Computed values

* C54 TiSi2 (space group Fddd): anisotropic Eliashberg theory in r2SCAN superconducting transition temperature from anisotropic Eliashberg theory with the r2SCAN functional 0.0 K
* Zr2TaSi2 (space group P4/mbm): anisotropic Eliashberg theory in r2SCAN superconducting transition temperature from anisotropic Eliashberg theory with the r2SCAN functional 0.0 K
* Sc2Co3Ge5 (space group Cmc21): anisotropic Eliashberg theory in r2SCAN superconducting transition temperature from anisotropic Eliashberg theory with the r2SCAN functional 0.5 K